1. dried amorphous SiO2, with strained, exposed Si and 1.4 free OH per nm², reaction C6H6N* + H2 → aniline + H* at a full inhibitor layer of aniline (bound by aniline → C6H6N* + H*; 1.4 per nm²), 1.45 nm² cell: ωB97M-V//r2SCAN+rVV10 (remark: r2SCAN+rVV10 missed its lab check on layers' densities and losses; one patch of a glass that a learned potential made; the slab has a lower form) ΔE_r for forming the adsorbed products from the non-interacting reactants 0.58 eV, overall reaction energy, separated reactants to separated products 1.19 eV, ΔE, separated reactants → separated products, annealed surface 0.94 eV, byproduct desorption energy, E_des 0.61 eV
2. amorphous HfO2 with 6.7 OH per nm², reaction O-H* + LaCp3 → O-La(C5H5)2* + CpH (LaCp3 = tris(cyclopentadienyl)lanthanum) at a full inhibitor layer of (dimethylamino)trimethylsilane (bound by SiMe3(NMe2) + H* → SiC3H9* + C2H7N; 2.5 per nm²), less one molecule per cell,, 1.19 nm² cell: ωB97M-V//r2SCAN+rVV10 (remark: not checked against measurements; one patch of a glass that a learned potential made) E_TS relative to the separated reactants -0.22 eV, energy barrier with respect to the adsorbed state 1.25 eV, E_TS(inhibited) − E_TS(uninhibited), each at its best site 0.90 eV, ΔE_r for forming the adsorbed products from the non-interacting reactants -0.74 eV, overall reaction energy, separated reactants to separated products -1.51 eV